Formula; Space group; System; Theory; Remark; Density of states within about 0.2 eV of the Fermi energy [states/eV per atom]
orthorhombic Ti2GaGe3; Amm2; +1.6% (001) biaxial strain; HSE06; doubtful: the k-mesh, or the interpolation on it, may be too coarse; 0.252